r2SCAN predicts that Mg3RhAu [Cmcm] has a real part of the dielectric function at 633 nm of -5.6 and an Im(ε) at 633 nm of 12.